DFT results

r2SCAN+rVV10 gives the reaction [C8H17O3P]H* + Ru(EtCp)2 → [C8H17O3P]Ru(EtCp)* + EtCpH (Ru(EtCp)2 = bis(ethylcyclopentadienyl)ruthenium) at a full inhibitor layer of octylphosphonic acid (bound by OctPO3H2 + OH* → PC8H18O3* + H2O; 4.1 per nm²) on amorphous SiO2 with 4.1 OH per nm² (1.45 nm² cell) (remark: not checked against measurements; from a constrained structure, not a true saddle; one patch of a glass that a learned potential made; the slab has a lower form) an apparent barrier (transition state vs. separated reactants) of 5.19 eV and an activation barrier relative to the adsorbed state of 5.82 eV. transition-state theory on r2SCAN+rVV10 predicts that the reaction [C4H9S]* + SiH3(NSi2H6) → NSi2H6* + [C4H9S]SiH3 at a full inhibitor layer of butanethiol (bound by BuSH → C4H9S* + ½ H2; 5.6 per nm²), less one molecule per cell, on bare TiN(100) (1.78 nm² cell, gas at 10 Pa) (remark: not checked against measurements; a higher saddle may lie on the way; an unconfirmed saddle; its electronic state is in doubt; other bonds change too; the reference layer relaxed to a lower form; with estimated vibrations) has a log10 of the site-normalized net reaction rate in s⁻¹ at 150 °C, with competing channels neglected of -22.0, a log10 of the site-normalized net reaction rate in s⁻¹ at 250 °C, with competing channels neglected of -18.5 and a log10 of the site-normalized net reaction rate in s⁻¹ at 350 °C, with competing channels neglected of -16.1. transition-state theory on rev-vdW-DF2//r2SCAN+rVV10 gives the reaction MoO2Cl2 → MoO2Cl* + Cl* (with one of the surface's O pulled off it and onto the Mo in the product's settled form) on F-terminated amorphous HfO₂ (6.7 F nm⁻²) (1.19 nm² cell, gas at 10 Pa) (remark: this method missed its lab check on sticking probabilities; includes a rearrangement of the surface; one patch of a glass that a learned potential made; the product can fall back, so it assumes a further step that takes 1 s; the slab has a lower form) a log10 of the site-normalized net reaction rate in s⁻¹ at 150 °C, with competing channels neglected of 3.8, a log10 of the site-normalized net reaction rate in s⁻¹ at 250 °C, with competing channels neglected of 0.8, a log10 of the site-normalized net reaction rate in s⁻¹ at 350 °C, with competing channels neglected of -1.4 and a log10 of the site-normalized net reaction rate in s⁻¹ at 450 °C, with competing channels neglected of -3.0. transition-state theory on rev-vdW-DF2//r2SCAN+rVV10 gives RuO4 adsorbed on bare ruthenium(101̄0) (0.92 nm² cell) (remark: this method missed its lab check on desorption; a bond of the adsorbed molecule is much longer than in the gas; its electronic state is in doubt; r2SCAN+rVV10's magnetism here may be an artefact) an Arrhenius activation energy for molecular desorption (250 °C) of 7.08 eV, a log10 of the first-order rate constant for molecular desorption in s⁻¹ at 150 °C of -66.5, a log10 of the first-order rate constant for molecular desorption in s⁻¹ at 250 °C of -50.3, a log10 of the first-order rate constant for molecular desorption in s⁻¹ at 350 °C of -39.4 and a log10 of the first-order rate constant for molecular desorption in s⁻¹ at 450 °C of -31.5. transition-state theory on r2SCAN+rVV10 gives H2O adsorbed on a full inhibitor layer of butanoic acid (bound by nPrCOOH → C4H7O* + O* + ½ H2; 4.0 per nm²) on bare tungsten(110) (1.48 nm² cell, gas at 10 Pa) (remark: this method missed its lab check on layers' densities and losses) a log10 θ_eq of the intact molecule at 250 °C, neglecting reactions of -7.3.